Calculated properties

## BeCdSe2 in Pmn2_1, No. 31
mTASK results
electron effective mass: 0.24 m_e

## Ba3NiO4 in R-3c
PET-OMat-S (machine-learned potential) results
volume: 19.2 Å³/atom

## Ni2InBi in P-6m2, No. 187, neutral missing Bi atom (site 1 of 2), 36 atoms per supercell
PBEsol results
density of states within about 0.4 eV of the Fermi level: 0.682 states/eV per atom

## Ba4Au3, (10-11) film, about 9 Å thick, with Sr for the outermost Ba
BLYP results
density of states within about 0.2 eV of the Fermi level: 0.821 states/eV per atom

## A15 Mo3Si in Pm-3n, Gd substituting for Mo, 1 in 24
PBEsol results
density of states within about 0.4 eV of the Fermi level: 0.491 states/eV per atom
spin polarisation near the Fermi level: -1.86 %
net spin moment of the cell: 6.826 μB
largest spin moment on one atom: 6.814 μB

## NaAg2Cl3 in I4/mmm, No. 139, I substitutional on Cl (next to 5 Ag and 1 Na), 1 in every 15 substituted
r²SCAN results
theoretical widest gap near the Fermi level: 1.808 eV
theoretical gap between filled and empty levels: 1.808 eV

## SrMgAgAl2 in Imm2, No. 44, neutral missing Al atom (5-fold site), pure-element reservoirs, 25-atom supercell
PET-OMat-S (machine-learned potential) results
formation energy: 0.84 eV

## B2 PdAl in Pm-3m, Nb substituting for Pd, 1 in 16
HSE12s results
density of states within about 0.4 eV of the Fermi level: 0.280 states/eV per atom

## VMo4 in R-3m, No. 166, (0001)-oriented surface, film 17.9 angstroms in thickness
vdW-DF3-opt2 results
theoretical band gap: 0.00 eV

## Ba3Sr2Ca in Pm, No. 6
PBEsol results
longitudinal speed of sound in a polycrystal: 2.356 km/s
transverse speed of sound in a polycrystal: 1.327 km/s
elastic Debye temperature: 117.2 K

## La2RhGe in Amm2, No. 38, neutral missing Rh atom, pure-element reservoirs, 24-atom supercell
r²SCAN results
formation energy: 1.35 eV

## La4YAu5 in P4/mmm, No. 123, (1 1 0)-oriented surface, film 7.8 angstroms in thickness
HSE06 results
work function: 2.95 eV

## ordered Sc5Sb1.5As1.5 in P-62m, No. 189
PBEsol results
density of states within about 0.4 eV of the Fermi level: 0.787 states/eV per atom

## Ga2SSeTe in Cc, No. 9
LDA results
electron effective mass: 0.18 m_e

## WTi2O6 in P-31m
PET-OMat-S (machine-learned potential) results
volume: 11.1 Å³/atom

## Sc4Co6InGa in P-3m1
PBEsol results
remark: doubtful
magnetic moment: 0.14 μB/atom

## ordered LiHf0.5Ti0.5RhPb in P-4m2, No. 115
LAK results
volume: 17.3 Å³/atom

## hexagonal perovskite BaNiO3, Rh substitutional on Ni, 1 in every 6 substituted
LDA results
net spin moment of the cell: 1 μB
largest spin moment on one atom: 0.465 μB

## ordered Zr0.5Ti0.5Pd3 in P6_3/mmc, No. 194
PBEsol results
density of states within about 0.4 eV of the Fermi level: 0.341 states/eV per atom
shear modulus (Hill average): 92.60 GPa
Young's modulus (Hill average): 240.9 GPa
elastic constant C11: 339.2 GPa
elastic constant C12: 139.2 GPa
elastic constant C13: 126.0 GPa

## VW2Cr3 in P4/mmm, No. 123
HISS results
density of states within about 0.2 eV of the Fermi level: 0.498 states/eV per atom

## LiMnCl3 in R-3
SCAN results
remark: doubtful
hole mass (harmonic mean over directions): 2.453 m_e

## AsPN2F4 in Cm, No. 8
GLLB-SC results
remark: doubtful
hole mass (harmonic mean over directions): 4.043 m_e

## Ba2AuN in R3m, No. 160, (11-20)-oriented surface, film 4.0 angstroms in thickness
r²SCAN results
surface energy: 0.32 J/m2

## SrNi2P2 in I4/mmm, No. 139, (1 0 0)-oriented surface, film 7.8 angstroms in thickness
PBEsol+DMFT results
largest lasting moment of a d shell in the paramagnet: 0.092 μB
largest instantaneous moment of a d shell: 0.997 μB
mass enhancement of the quasiparticles: 1.231

## CsBr in P6_3/mmc, No. 194, (11-20)-oriented surface, film 12.4 angstroms in thickness
PBEsol results
surface energy: 0.17 J/m2

## Ti3Se4 in P63/m, Cl substituting for Se (4-fold site), 1 in 16
r²SCAN results
lattice constant a: 9.872 Å
lattice constant c: 3.581 Å
mean distance from the doped site to its 4 nearest neighbours: 2.597 Å
change in volume per atom: -0.331 %

## YScIn6 in P4/mmm, No. 123
r²SCAN results
lattice constant a: 4.555 Å
lattice constant c: 9.117 Å

## Sb2SnTeSe4 in P1, No. 1
SevenNet-l3i5+D3(BJ) (machine-learned potential) results
volume: 31.7 Å³/atom

## ZrSnS4 in C2/c, No. 15, freestanding sheet, 2 ML
HSE06+D3 results
electron effective mass: 0.47 m_e

## Sr3Al2MoO9 in P-3m1, No. 164, neutral antisite Mo on the Al sublattice, 45 atoms per supercell
r²SCAN+rVV10 results
net spin moment of the cell: 3 μB
largest spin moment on one atom: 0.729 μB

## wolframite-type GaTaO4, (0 0 1)-oriented surface, film 5.0 angstroms in thickness
HSE06 results
theoretical smallest direct gap: 4.649 eV

## Ag5In3 in P3m1, No. 156, neutral missing Ag atom (site 1 of 5), 32 atoms per supercell
r²SCAN results
density of states within about 0.4 eV of the Fermi level: 0.319 states/eV per atom